First-principles data

r²SCAN predicts that Rh2CuAl4 (P4/mmm, #123) has a density of 6.134 g/cm³, a mean distance to the nearest neighbour of 2.536 Å, a lattice constant a of 4.165 Å, a lattice constant c of 5.887 Å and a mean distance from the Rh site to its 8 nearest neighbours of 2.551 Å.